Simulation summary

Cu (copper) [Fm-3m], Cl atom adsorption on the (111) surface, non-reconstructed (332) vicinal, 11.7 Å terraces separated by close-packed type-B steps with triangular microfacets, Cl occupying fcc step sites 7.6 Å apart along the step, each binding 2 Cu on the step edge and 1 in the terrace by RPBE on rescaled PBEsol geometries (remark: not checked against measurements) → ΔE vs. lowest-energy terrace site -0.27 eV